Simulation summary

a-SiO₂ with 4.1 surface OH sites per nm², loss peak (mostly the O-H stretch of hydrogen-bonded OH bonded to Si; the higher in wavenumber of 2 such) in the infrared difference spectrum (after less before, reacting groups only, field normal to the surface, 20 cm-1 line width) of the step O-H* + O-Hf(OH)3* → (O)2Hf(OH)2* + H2O (earlier: HfCl4 binds at O-H and loses Cl as HCl, then H2O replaces the grafted group's Cl with OH, releasing HCl (three times)), 1.5 nm² cell / r2SCAN+rVV10 (remark: not checked against measurements; one small patch, and a learned potential made the glass; the product may have lower forms) / infrared intensity lost (per cell, as that of one line of the same height) 25 km/mol